Within HSE06, ordered Al2Ge1.75Si0.25O7 (P1) is found to have a volume per atom of 11 Å^3/atom.